DFT results

| Formula | System | Functional | Remark | Result |
|---|---|---|---|---|
| amorphous ZnSnO3 | reaction Sn-O + HF → Sn-F + H-O of one molecule with one Sn-O bond, mean over 3 typical bonds | r2SCAN on r2SCAN+rVV10 geometries | the same calculation in r2SCAN+rVV10 missed its lab check on reaction energies; a learned potential made the glass; the search is unsure in glasses with a metal; many such bonds gave no path; at some sites the attacked bond doesn't fully break; at some sites it includes a lasting rearrangement of the glass | reaction energy relative to the gas-phase molecule and the pristine glass (negative = exothermic) -0.21 eV |
| amorphous In-Ga-Zn oxide (In:Ga:Zn = 2:1:3) | In atom (bonded to 6 O; to 5 O without the defect; 3.81 Å from the defect) at an O vacancy with one H 3.6 Å away (charge -1; as H on metal; the missing O was bonded to 1 In, 2 Ga and 1 Zn; the metals nearest to the vacant site are Ga at 1.3 Å, In at 1.7 Å, Zn at 2.7 Å, Ga at 3.1 Å and Zn at 3.3 Å) | LAK on r2SCAN geometries | such values missed their lab check, which had only other elements; a learned potential made the glass; metals trap two of the electrons, and in HSE06 such forms are almost never as stable as charge +1 | ¹¹⁵In quadrupolar coupling constant C_Q 170 MHz |